* Rb4C12(CN2) (space group P2/m, #10), species: N2 Rb: r²SCAN+rVV10 N2 release energy 2.96 eV per molecule, first-stage gravimetric N2 release capacity 5.3 %, energy to give off solid Rb 0.24 eV per Rb atom, first-stage gravimetric rubidium release capacity 15.4 %
* RhAcN (space group P4/mmm, #123), species: N2: r²SCAN N2 release energy 2.20 eV per molecule, first-stage gravimetric N2 release capacity 2.0 %